Simulation summary

Compound  Case  Theory  Remark  Adsorbate binding energy Eb (more negative = stronger binding) [eV]
H2O/anatase TiO2(101) adsorption system with a bare substrate  adsorbed without dissociation, 0.86/nm²  HSE06-D3//r2SCAN+rVV10  -  -0.92
XeF2 adsorbed on dried amorphous SiO2, with strained, exposed Si and 1.4 free OH per nm²  coverage 0.69 per nm², intact  r2SCAN+rVV10  this method missed its lab check; one small patch, and a learned potential made the glass; the surface is metastable, as it has a lower form; at best metastable, as a reacted form is lower in r2SCAN+rVV10  -0.93
CF4 adsorbed on hydroxylated monoclinic ZrO2(-111) with 4.5 × 10¹⁴ bridging OH per cm²  adsorbed without dissociation, 0.75/nm²  RPBE-D3//r2SCAN+rVV10  not checked against measurements  -0.15
NEt3 adsorbed on β-Si3N4(0001) with 6.0 F and 6.0 NH per nm²  adsorbed without dissociation, 0.67/nm²  rev-vdW-DF2//r2SCAN+rVV10  not checked against measurements  -0.52